Relaxed structures from a DFT study of atomic N adsorbed on bare tetragonal W2N(001), of the β-Mo2N type

They can include metastable forms and reference structures, such as a clean host or a free molecule. Learned potentials proposed many of the starting structures, and made any amorphous part.

A slab (N33W64), relaxed in r2SCAN+rVV10 with the first 48 atoms held:
97
Lattice="12.1025 0 0 0 12.1025 0 0 0 23" pbc="T T F"
W 3.026 0 5
W 9.077 0 5
W 0 3.026 5
W 6.051 3.026 5
W 3.026 6.051 5
W 9.077 6.051 5
W 0 9.077 5
W 6.051 9.077 5
N 4.538 1.513 5.143
N 10.59 1.513 5.143
N 1.513 4.538 5.143
N 7.564 4.538 5.143
N 4.538 7.564 5.143
N 10.59 7.564 5.143
N 1.513 10.59 5.143
N 7.564 10.59 5.143
W 0 0 5.286
W 6.051 0 5.286
W 3.026 3.026 5.286
W 9.077 3.026 5.286
W 0 6.051 5.286
W 6.051 6.051 5.286
W 3.026 9.077 5.286
W 9.077 9.077 5.286
W 1.513 1.513 6.96
W 7.564 1.513 6.96
W 4.538 4.538 6.96
W 10.59 4.538 6.96
W 1.513 7.564 6.96
W 7.564 7.564 6.96
W 4.538 10.59 6.96
W 10.59 10.59 6.96
N 3.026 0 7.103
N 9.077 0 7.103
N 0 3.026 7.103
N 6.051 3.026 7.103
N 3.026 6.051 7.103
N 9.077 6.051 7.103
N 0 9.077 7.103
N 6.051 9.077 7.103
W 4.538 1.513 7.246
W 10.59 1.513 7.246
W 1.513 4.538 7.246
W 7.564 4.538 7.246
W 4.538 7.564 7.246
W 10.59 7.564 7.246
W 1.513 10.59 7.246
W 7.564 10.59 7.246
N 1.514 1.511 9.068
N 7.557 1.539 9.095
W 3.034 3.018 9.148
W 9.069 3.037 9.122
N 4.534 4.541 9.077
N 10.589 4.54 9.068
W 6.041 6.06 9.141
W 12.096 6.06 9.148
N 1.516 7.56 9.077
N 7.575 7.567 9.081
W 3.035 9.066 9.141
N 4.542 10.601 9.081
N 10.616 10.583 9.096
W 0.011 12.096 9.12
W 6.054 0.024 9.159
W 9.101 9.08 9.159
W 9.033 12.059 9.22
W 3.02 0.006 9.35
W 0.086 3.112 9.307
W 9.082 6.045 9.349
W 6.015 9.04 9.341
W 6.058 3.037 9.356
W 3.046 6.071 9.352
W 0.011 9.083 9.356
W 7.521 10.549 10.945
W 4.57 1.511 10.989
W 10.555 1.477 11.022
W 1.52 4.546 10.985
W 7.587 4.524 10.987
W 4.543 7.568 10.996
W 10.59 7.595 10.989
W 1.499 10.613 10.986
W 7.722 1.259 11.118
W 1.517 1.587 11.076
W 4.57 4.523 11.082
W 10.662 4.54 11.076
W 7.534 7.511 11.084
W 1.497 7.596 11.082
W 4.484 10.558 11.084
W 10.334 10.745 11.118
N 9.058 3.083 11.297
N 0.059 12.084 11.294
N 3.044 3.049 11.377
N 6.028 6.044 11.384
N 0.022 6.069 11.377
N 9.027 9.042 11.365
N 3.018 9.053 11.384
N 6.018 12.054 11.364
N 9.403 0.324 12.117

A slab (N33W64), relaxed in rev-vdW-DF2 with the first 48 atoms held:
97
Lattice="12.1522 0 0 0 12.1522 0 0 0 23.0943" pbc="T T F"
W 3.038 0 5.02
W 9.114 0 5.02
W 0 3.038 5.02
W 6.076 3.038 5.02
W 3.038 6.076 5.02
W 9.114 6.076 5.02
W 0 9.114 5.02
W 6.076 9.114 5.02
N 4.557 1.519 5.164
N 10.633 1.519 5.164
N 1.519 4.557 5.164
N 7.595 4.557 5.164
N 4.557 7.595 5.164
N 10.633 7.595 5.164
N 1.519 10.633 5.164
N 7.595 10.633 5.164
W 0 0 5.308
W 6.076 0 5.308
W 3.038 3.038 5.308
W 9.114 3.038 5.308
W 0 6.076 5.308
W 6.076 6.076 5.308
W 3.038 9.114 5.308
W 9.114 9.114 5.308
W 1.519 1.519 6.989
W 7.595 1.519 6.989
W 4.557 4.557 6.989
W 10.633 4.557 6.989
W 1.519 7.595 6.989
W 7.595 7.595 6.989
W 4.557 10.633 6.989
W 10.633 10.633 6.989
N 3.038 0 7.132
N 9.114 0 7.132
N 0 3.038 7.132
N 6.076 3.038 7.132
N 3.038 6.076 7.132
N 9.114 6.076 7.132
N 0 9.114 7.132
N 6.076 9.114 7.132
W 4.557 1.519 7.276
W 10.633 1.519 7.276
W 1.519 4.557 7.276
W 7.595 4.557 7.276
W 4.557 7.595 7.276
W 10.633 7.595 7.276
W 1.519 10.633 7.276
W 7.595 10.633 7.276
N 1.521 1.519 9.113
N 7.587 1.541 9.137
N 4.553 4.561 9.118
N 10.634 4.56 9.113
N 1.524 7.592 9.118
N 7.603 7.596 9.123
N 4.558 10.641 9.123
N 10.656 10.625 9.138
W 6.078 0.019 9.194
W 3.047 3.033 9.186
W 9.108 3.051 9.174
W 6.068 6.085 9.18
W 12.148 6.086 9.186
W 3.048 9.106 9.18
W 9.133 9.116 9.195
W 0.012 12.148 9.172
W 9.077 12.115 9.259
W 3.033 0.006 9.393
W 6.082 3.049 9.396
W 0.076 3.114 9.352
W 3.055 6.093 9.395
W 9.119 6.07 9.393
W 0.01 9.12 9.396
W 6.052 9.09 9.387
W 1.522 4.561 11.046
W 1.506 10.649 11.05
W 7.563 10.604 11.016
W 4.587 1.519 11.052
W 10.597 1.482 11.082
W 1.526 1.58 11.132
W 4.585 4.542 11.134
W 7.61 4.544 11.051
W 10.693 4.561 11.132
W 1.504 7.624 11.134
W 4.562 7.599 11.057
W 7.57 7.551 11.137
W 10.635 7.623 11.051
W 4.511 10.607 11.138
W 7.76 1.286 11.172
W 10.398 10.795 11.173
N 3.055 3.059 11.413
N 9.1 3.096 11.355
N 0.02 6.092 11.412
N 6.058 6.071 11.418
N 3.032 9.095 11.418
N 9.076 9.085 11.398
N 0.06 12.138 11.351
N 6.048 12.116 11.396
N 9.416 0.3 12.152

A slab (N33W64), relaxed in vdW-DF2 with the first 48 atoms held:
97
Lattice="12.4571 0 0 0 12.4571 0 0 0 23.6739" pbc="T T F"
W 3.115 0 5.146
W 9.343 0 5.146
W 0 3.115 5.146
W 6.228 3.115 5.146
W 3.115 6.228 5.146
W 9.343 6.228 5.146
W 0 9.343 5.146
W 6.228 9.343 5.146
N 4.671 1.557 5.294
N 10.9 1.557 5.294
N 1.557 4.671 5.294
N 7.786 4.671 5.294
N 4.671 7.786 5.294
N 10.9 7.786 5.294
N 1.557 10.9 5.294
N 7.786 10.9 5.294
W 0 0 5.441
W 6.228 0 5.441
W 3.115 3.115 5.441
W 9.343 3.115 5.441
W 0 6.228 5.441
W 6.228 6.228 5.441
W 3.115 9.343 5.441
W 9.343 9.343 5.441
W 1.557 1.557 7.164
W 7.786 1.557 7.164
W 4.671 4.671 7.164
W 10.9 4.671 7.164
W 1.557 7.786 7.164
W 7.786 7.786 7.164
W 4.671 10.9 7.164
W 10.9 10.9 7.164
N 3.115 0 7.311
N 9.343 0 7.311
N 0 3.115 7.311
N 6.228 3.115 7.311
N 3.115 6.228 7.311
N 9.343 6.228 7.311
N 0 9.343 7.311
N 6.228 9.343 7.311
W 4.671 1.557 7.458
W 10.9 1.557 7.458
W 1.557 4.671 7.458
W 7.786 4.671 7.458
W 4.671 7.786 7.458
W 10.9 7.786 7.458
W 1.557 10.9 7.458
W 7.786 10.9 7.458
N 1.554 1.548 9.348
W 9.338 3.135 9.344
N 10.891 4.67 9.348
W 0.02 12.454 9.342
W 6.233 0.018 9.423
N 7.775 1.597 9.392
W 3.136 3.103 9.416
N 4.662 4.668 9.368
W 6.214 6.228 9.402
W 12.446 6.251 9.416
N 1.554 7.777 9.368
N 7.797 7.786 9.364
W 3.115 9.328 9.402
W 9.361 9.347 9.423
N 4.672 10.912 9.364
N 10.941 10.889 9.393
W 9.27 12.384 9.507
W 0.131 3.245 9.624
W 3.107 0.007 9.675
W 6.247 3.121 9.7
W 9.349 6.221 9.675
W 3.157 6.271 9.694
W 6.162 9.276 9.665
W 0.006 9.361 9.7
W 4.712 1.538 11.347
W 10.878 1.534 11.339
W 7.844 4.638 11.339
W 1.573 4.689 11.342
W 10.882 7.825 11.346
W 7.69 10.807 11.312
W 1.524 10.959 11.338
W 1.612 1.706 11.423
W 4.732 4.653 11.444
W 11.047 4.724 11.423
W 7.736 7.705 11.433
W 1.539 7.847 11.444
W 4.672 7.785 11.362
W 4.589 10.85 11.433
N 0.072 0.002 11.546
W 7.951 1.209 11.478
N 9.344 3.185 11.55
W 10.549 11.062 11.478
N 3.169 3.169 11.733
N 6.204 6.219 11.729
N 0.054 6.281 11.732
N 3.104 9.318 11.729
N 9.272 9.287 11.693
N 6.174 12.388 11.692
N 9.72 0.375 12.472

A slab (N33W64), relaxed in RPBE with the first 48 atoms held:
97
Lattice="12.2417 0 0 0 12.2417 0 0 0 23.2645" pbc="T T F"
W 3.061 0 5.057
W 9.181 0 5.057
W 0 3.061 5.057
W 6.121 3.061 5.057
W 3.061 6.121 5.057
W 9.181 6.121 5.057
W 0 9.181 5.057
W 6.121 9.181 5.057
N 4.59 1.53 5.202
N 10.712 1.53 5.202
N 1.53 4.59 5.202
N 7.651 4.59 5.202
N 4.59 7.651 5.202
N 10.712 7.651 5.202
N 1.53 10.712 5.202
N 7.651 10.712 5.202
W 0 0 5.347
W 6.121 0 5.347
W 3.061 3.061 5.347
W 9.181 3.061 5.347
W 0 6.121 5.347
W 6.121 6.121 5.347
W 3.061 9.181 5.347
W 9.181 9.181 5.347
W 1.53 1.53 7.04
W 7.651 1.53 7.04
W 4.59 4.59 7.04
W 10.712 4.59 7.04
W 1.53 7.651 7.04
W 7.651 7.651 7.04
W 4.59 10.712 7.04
W 10.712 10.712 7.04
N 3.061 0 7.185
N 9.181 0 7.185
N 0 3.061 7.185
N 6.121 3.061 7.185
N 3.061 6.121 7.185
N 9.181 6.121 7.185
N 0 9.181 7.185
N 6.121 9.181 7.185
W 4.59 1.53 7.329
W 10.712 1.53 7.329
W 1.53 4.59 7.329
W 7.651 4.59 7.329
W 4.59 7.651 7.329
W 10.712 7.651 7.329
W 1.53 10.712 7.329
W 7.651 10.712 7.329
N 1.532 1.53 9.18
N 7.642 1.553 9.208
N 4.587 4.593 9.189
N 10.711 4.594 9.18
N 1.533 7.648 9.188
N 7.659 7.651 9.192
N 4.591 10.72 9.192
N 10.734 10.703 9.209
W 6.12 0.024 9.275
W 3.071 3.055 9.263
W 9.171 3.073 9.254
W 6.11 6.129 9.257
W 12.237 6.132 9.262
W 3.069 9.171 9.257
W 9.205 9.181 9.275
W 0.012 12.234 9.253
W 9.14 12.2 9.328
W 0.085 3.146 9.423
W 3.055 0.006 9.466
W 6.13 3.07 9.474
W 3.08 6.14 9.469
W 9.187 6.115 9.465
W 6.085 9.146 9.456
W 0.009 9.19 9.474
W 4.622 1.526 11.128
W 1.536 4.598 11.121
W 7.674 4.576 11.127
W 4.594 7.654 11.134
W 10.709 7.681 11.127
W 1.516 10.735 11.126
W 7.609 10.672 11.081
W 10.673 1.491 11.162
W 1.542 1.602 11.207
W 4.623 4.576 11.212
W 10.782 4.599 11.207
W 7.622 7.602 11.213
W 1.516 7.684 11.212
W 4.54 10.681 11.213
W 7.825 1.282 11.251
W 10.461 10.882 11.252
N 3.08 3.086 11.521
N 9.171 3.132 11.459
N 0.024 6.14 11.52
N 6.101 6.117 11.527
N 3.056 9.161 11.527
N 9.137 9.152 11.505
N 0.073 12.231 11.456
N 6.092 12.199 11.503
N 9.513 0.329 12.269
